Simulation summary

| Compound | Space group | Case | Method | Remark | Result |
|---|---|---|---|---|---|
| amorphous SiO$_{2}$ with 4.1×10¹⁴ OH/cm² | - | Hf(NO3)4 adsorbed on a full inhibitor layer of bis(dimethylamino)dimethylsilane (bound by SiMe2(NMe2)2 + H* → SiC4H12N* + C2H7N; 2.1 per nm²), less one molecule per cell,, 1.45 nm² cell | rev-vdW-DF2//r²SCAN+rVV10 | not checked against measurements; one patch of a glass that a learned potential made; the reference layer relaxed to a lower form; the slab has a lower form | adsorption energy of the intact molecule, negative when bound -0.65 eV |
| cubic scandium trialuminide | Pm$\bar{3}$m | Ti replacing Sc at an intrinsic superlattice stacking fault with (111) fault plane, with a shift of 1/3[-1-12] | r2SCAN meta-GGA | not checked against measurements; the reference site may not be converged | segregation energy at the site closest to the fault plane (negative = bound) 0.056 eV; minimum segregation energy among sites near the fault, negative if attractive -0.006 eV; Δγ per 1% of sites (dilute random solution estimate) 2.1 mJ/m² |
| cubic gold | Fm$\bar{3}$m | substitutional Pd on the Au site at the maximum of the generalized stacking fault energy (GSFE) curve for 1/6[11$\bar{2}$] slip on the (111) plane | r2SCAN meta-GGA | - | Bader charge of Pd at the site nearest the fault plane 0.08 e; d$_{NN}$(Pd), site closest to fault plane 2.832 angstrom; Bader charge of Pd far from the fault 0.08 e; Pd nearest-neighbour distance far from the fault plane 2.892 angstrom; V$_{rel}$ (far from the fault) -2.9 Å^3 |
| surface reaction CN(ads) → C(ads) + N(ads) on Rh(111) with 6.0 preadsorbed N atoms per nm² | - | 1.01 nm² cell | rev-vdW-DF2 | this method missed its lab check on clean surfaces' barriers; the layer has a lower arrangement that the search missed | energy barrier for the surface reaction from the adsorbed initial state 2.26 eV; transition-state destabilisation relative to the clean surface, both energies referenced to the gas (positive = less stable) 1.36 eV |
| the gas-phase ion-pair formation e⁻ + NiF3 → NiF2⁺ + F⁻ + e⁻ | - | - | B2GP-PLYP-D3(BJ)//ωB97X-D3(BJ) | not checked against measurements; an electronic state is unsure | E$_{th}$ (thermochemical, 0 K) 10.57 eV |
| bixbyite indium oxide | - | native O interstitial ($\mathrm{O_{i}}$), charge -1, spin 1/2, about C1 symmetry, nucleus: In with 7 O at 2.14 to 2.38 Å, 2.38 Å from the atom with the most spin | HSE06 hybrid DFT | this charge is never the stable one | NQCC of ¹¹⁵In 166 MHz; EFG asymmetry parameter η 0.53; ∫(ρ↑ − ρ↓) dV over the atom's Voronoi cell 0.001 electrons; s-projected spin magnetization within the atom's PAW sphere -0.006 electrons; PAW-sphere p spin population of the atom -0.002 electrons; d contribution to the site's PAW-sphere spin magnetisation 0.006 electrons |
| 2H-WSe$_{2}$ (P63/mmc) doped on the Se site to P/(P + Se) = 6.25% (2.0×10²¹ cm⁻³) | - | bulk layered crystal, periodic array of neutral dopants, at the undoped r2SCAN+rVV10 lattice, no spin-orbit coupling | LAK on r²SCAN+rVV10 geometries | the same calculation in HSE06 missed its lab check | plasma effective mass of holes (undoped host, rigid bands, same carrier density) 0.881 m₀; unscreened Drude plasma frequency of the pure host with equivalent rigid-band hole doping 1.78 eV |
| cubic rhodium aluminide | Pm$\bar{3}$m | randomly distributed H interstitials, 6.1 per 100 lattice sites | DFT (PBEsol) | - | density of states at the Fermi level 0.37 states/(eV atom) |
| cubic gallium phosphide | - | gallium–phosphorus divacancy ($\mathrm{v_{Ga}}$–$\mathrm{v_{P}}$), charge +2, spin 1, about Cs symmetry, nucleus: Ga with 4 P at 2.35 to 2.37 Å, 2.35 Å from the atom with the most spin | DD-PBE0 on HSE06 geometries | - | ∫(ρ↑ − ρ↓) dV over the atom's Voronoi cell 0.007 electrons |
| the transition state of the gas-phase ligand exchange TaBr5 + SiH2Cl2 → TaBr4Cl + SiH2BrCl | - | singlet path | ωB97X-D3(BJ) | - | r_Ta–Br (breaking bond) 2.63 angstrom; Mayer bond order of the breaking Ta–Br bond 0.67; r_Si–Cl (breaking bond) 2.31 angstrom; Mayer bond order of the breaking Si–Cl bond 0.68; d(Ta–Cl) of the forming bond 2.55 angstrom; Mayer bond order of the forming Ta-Cl bond 0.56 |
| cubic Mo$_{3}$Al | Pm$\bar{3}$n | randomly distributed Al vacancies, 12.0 per 100 lattice sites, or 48% of the Al sites | DFT (PBEsol) | - | root-mean-square displacement of atoms from their ideal lattice positions 0.11 angstrom; largest principal strain against the perfect crystal at equal volume (in any cell, uncertain by up to 2 points) 1.2 % |
| decomposition of surface-bound AlH(CH$_{3}$)$_{2}$Br to surface-bound AlH(CH$_{3}$)Br and CH$_{3}$ on aluminum-terminated Al$_{3}$Ta(110) | - | - | rev-vdW-DF2 | the barrier may be too low, as DFT didn't follow the whole path | transition-state Al–C bond length for the bond being broken 2.61 angstrom; magnitude of the TS imaginary frequency with the slab atoms held fixed 54 cm^-1; Bader charge on the adsorbate in the transition state (net) -1.35 e; zero-point energy correction to the forward activation energy -0.02 eV |